Computed values

Crystal & Symmetry & Case & Theory & Theoretical minimum vertical band gap [eV] \\
\hline
cubic RhAsS(001) slab & P213 & slab thickness = 14.4 Å & HSE06 & 0.979 \\
orthorhombic ordered InP0.8Sb0.2(010) slab & Imm2 & slab thickness = 10.6 Å & PBEsol & 0.431 \\